First-principles data

According to HSE06+D3, triclinic C28H24N2O4Se4 (P-1) (remark: doubtful) has a harmonic average of the effective mass of holes over crystal directions of 5.379 m_0.
At the MS-PBEl level, trigonal barium strontium niobium oxide (Ba3SrNb2O9) (P-3m1) (+1.2% uniaxial deformation along [11-20]) (remark: doubtful) shows a harmonic average of the effective mass of holes over crystal directions of 1.851 m_0.